Calculated properties

hexagonal IrCo2Ni intermetallic [P-6m2], (11-20) surface, thickness t = 6.5 Å / DFT (PBEsol) / E_surf: 2.89 J/m^2
monoclinic cesium potassium indium fluoride Cs2KInF4 [Cm] / DFT (PBEsol) / vL (polycrystal): 2.520 km/s / shear sound speed (polycrystalline): 1.226 km/s / Debye temperature (elastic): 141.6 K
VNi intermetallic, (110) surface slab, thickness ≈ 9 Å, indexed as {100} in the underlying cubic cell, Pt substituted for the outermost Ni / TM / mean density of states in a window of roughly ±0.2 eV centred on EF: 1.185 states/eV per atom
rhombohedral Ba2IrAu intermetallic [R3m] / DFT (PBEsol) / average volume per atom: 36.7 Å³/atom
Sc2PBi [R-3m], Zr substituting for Sc, 1 in 14 / DFT (PBEsol) / substitutional energy: 0.36 eV
rhombohedral rubidium scandium indium chloride RbScIn2Cl6 [R3], neutral vacancy on the Rb sublattice, 40-atom simulation cell / DFT (PBEsol) / calculated widest band gap in the vicinity of the Fermi level: 1.521 eV / calculated occupied-unoccupied gap: 0.151 eV
tetragonal MnFe2CoPt2 intermetallic [P4mm], (110) surface, thickness t = 3.7 Å / PBEsol+SOC / calculated VBM–CBM gap: 0.00 eV
In6PAs2Sb3 [P3m1], S substituting for P, 1 in 4 / r²SCAN+rVV10 / substitutional energy: -0.35 eV